First-principles data

According to GLLB-SC, In2GaP3 [Cm] has a m_h* (harmonic average over directions) of 0.219 m_e.
At the PBEsol level, Cs2LiVO4 [Cmc21] (+2% biaxial strain in the (001) plane) (remark: doubtful) shows a m_h* (harmonic average over directions) of 7.744 m_e.
At the PBEsol level, LiBi2NbO6 [Pm] (+1% biaxial strain in the (010) plane) shows a m_h* (harmonic average over directions) of 2.597 m_e, a strain energy of 0.126 meV per atom and a mean in-plane stress σ_∥ (positive = tensile) of 0.405 GPa.
According to r2SCAN, Ba2O9SrTi3 [P-3m1, No. 164] (remark: doubtful) has a m_h* (harmonic average over directions) of 1.183 m_e.
At the PBEsol level, C5Si3Ti2 [R3m, No. 160] shows a m_h* (harmonic average over directions) of 0.759 m_e.
According to PBEsol, HfO6Sr2Ti [Amm2, No. 38] (+3% shear, axes [001] and [100]) (remark: doubtful) has a m_h* (harmonic average over directions) of 1.328 m_e.
According to PBE, Al2K2O3S [R-3m, No. 166] (remark: doubtful) has a m_h* (harmonic average over directions) of 1.428 m_e.
At the LDA level, HgPbS2 [P3m1, No. 156] shows a m_h* (harmonic average over directions) of 0.565 m_e.
According to PBEsol, Al2BiLaO6 [R32, No. 155] has a m_h* (harmonic average over directions) of 1.737 m_e.
According to rSCAN, HfO6Sr2Zr [Pmm2, No. 25] (constrained to the Sr2ZrTiO6 lattice) (remark: doubtful) has a m_h* (harmonic average over directions) of 1.310 m_e.
According to PBE, GaAlN2 [R3m] (+3% biaxial strain in the (0001) plane, other dimensions held) has a m_h* (harmonic average over directions) of 0.439 m_e, a strain energy of 27.36 meV per atom and a mean in-plane stress σ_∥ (positive = tensile) of 12.35 GPa.
According to rev-vdW-DF2, h-BN (-2.25% (0001) biaxial strain) (remark: doubtful) has a m_h* (harmonic average over directions) of 0.901 m_e.